Calculated properties

With TM, we obtain for the (10-10) surface plane of CuMg$_{5}$ in P-62m, hexagonal (4.6 Å film) (remark: doubtful) a density of states within about 0.2 eV of the Fermi level of 0.510 states/eV per atom.
Calculations on bismuth replacing hafnium in HfO$_{3}$Sr in Pnma, orthorhombic (1 in 8) with TM (remark: doubtful) yield a net spin moment of the cell of 0.111 μB and a largest spin moment on one atom of 0.023 μB.
Calculations on AgZn$_{2}$ in P6$_{3}$/mmc, hexagonal with HSE06 hybrid DFT yield a volume of 15.6 Å³/atom.
With r2SCAN meta-GGA, we obtain for a neutral strontium-site vacancy in Mg$_{2}$NSr$_{6}$ in Fm-3m, cubic (36-atom cell, from the pure elements) a defect formation energy of 1.12 eV.
With HSE06 hybrid DFT, we obtain for CdSSeTeZn$_{2}$ in I2$_{1}$2$_{1}$2$_{1}$, orthorhombic a volume of 23.0 Å³/atom.
With WC, we obtain for V substituting for Bi in SrBi2O6 in P-31m (1 in 6) (remark: doubtful: it includes the strain energy of another functional's geometry) a substitution energy of -4.75 eV.
With OFR2, we obtain for ordered Mg$_{0.5}$Cd$_{0.5}$Pt$_{2}$Ga in Cmmm, orthorhombic a theoretical band gap of 0.00 eV.
Calculations on a neutral palladium-site vacancy in Ca$_{3}$Pd$_{2}$ in P4/mbm, tetragonal (30-atom cell) with vdW-DF3-opt2 yield a density of states within about 0.4 eV of the Fermi level of 0.490 states/eV per atom.
With DFT-LDA, we obtain for the (10-10) surface plane of CoNi$_{3}$Pt$_{2}$ in P-3m1, trigonal (6.8 Å film) (remark: doubtful: it includes the strain energy of another functional's geometry) a surface energy of 2.75 J/m2.
Calculations on the (001) surface plane of AuPSr in P2$_{1}$3, cubic (6.5 Å film) with r²SCAN+SOC (remark: doubtful: it includes the strain energy of another functional's geometry) yield a surface energy of 0.77 J/m2.
With r2SCAN meta-GGA, we obtain for vanadium replacing hafnium in ordered Hf$_{0.5}$Ti$_{0.5}$NiGe$_{2}$ in P4mm, tetragonal (1 in 4) a lattice constant a of 3.716 Å, a lattice constant c of 8.612 Å, a mean distance from the doped site to its 12 nearest neighbours of 2.815 Å and a change in volume per atom of -1.805 %.
Calculations on silver replacing zinc (site 1 of 2) in In$_{2}$S$_{5}$Zn$_{2}$ in R3m, rhombohedral (1 in 8) with r2SCAN meta-GGA (remark: doubtful: the moment doesn't fit the electron count, so bands are partly filled on this k-mesh) yield a net spin moment of the cell of 0.538 μB and a largest spin moment on one atom of 0.157 μB.
With HSE06 hybrid DFT, we obtain for the (11-20) surface plane of dhcp FeH in P6$_{3}$/mmc, hexagonal (5.2 Å film) a density of states within about 0.2 eV of the Fermi level of 0.124 states/eV per atom, a spin polarisation near the Fermi level of -20.72 % and a largest spin moment on one atom of 2.895 μB.
Calculations on sulfur replacing oxygen (site 4 of 4) in NbO$_{5}$V in Pnma, orthorhombic (1 in 20) with GW (G0W0 from r²SCAN) yield a theoretical widest gap near the Fermi level of 2.958 eV and a theoretical gap between filled and empty levels of 2.958 eV.
With DFT (PBEsol), we obtain for a neutral hydrogen-site vacancy (site 3 of 3) in BH$_{3}$Na in P-1, triclinic (60-atom cell) a net spin moment of the cell of 1 μB and a largest spin moment on one atom of 0.110 μB.
With r²SCAN+D3(BJ), we obtain for Bi substituting for Hf in HfZrSSe3 in P-3m1 (1 in 8) a lattice constant a of 3.763 Å, a lattice constant c of 24.34 Å, a mean distance from the doped site to its 6 nearest neighbours of 2.772 Å and a change in volume per atom of 0.821 %.
With r2SCAN meta-GGA, we obtain for antimony replacing bismuth in BiPd$_{6}$Zr in P4/mmm, tetragonal (1 in 4) a density of states within about 0.4 eV of the Fermi level of 0.407 states/eV per atom.
With DFT (PBEsol), we obtain for a thin film exposing the (11-20) face of Mg$_{2}$PbS$_{3}$ (about 8 Å thick (on the ordered crystal's own axes), with Zn for the outermost Pb) an ionization energy of 5.75 eV.
With MEAM (force field), we obtain for Pd2Ni in I4/mmm (remark: without LO-TO splitting) a top optical phonon of 218 cm-1.
Calculations on the (0001) surface plane of Sn$_{2}$V in P6$_{2}$22, hexagonal (4.9 Å film) with HSE12 yield a theoretical band gap of 0.00 eV.
With DFT (PBEsol), we obtain for the (10-10) surface plane of MnNiSe$_{2}$ in P-3m1, trigonal (12.6 Å film) a net moment of 0.78 μB/atom.
With DFT (PBEsol), we obtain for lead replacing niobium (12-fold site) in B$_{2}$Nb$_{3}$ in P4/mbm, tetragonal (4.17% Pb) a density of states within about 0.4 eV of the Fermi level of 0.314 states/eV per atom.
With DFT (PBEsol), we obtain for a neutral strontium-site vacancy (site 2 of 2) in CoHfO$_{8}$Sr$_{4}$ in Cmmm, orthorhombic (28-atom cell) a density of states within about 0.4 eV of the Fermi level of 0.439 states/eV per atom, a spin polarisation near the Fermi level of -71.90 %, a net spin moment of the cell of 4 μB and a largest spin moment on one atom of 1.157 μB.
With DFT-LDA, we obtain for γ-TiAl in P4/mmm a density of states within about 0.4 eV of the Fermi level of 0.898 states/eV per atom.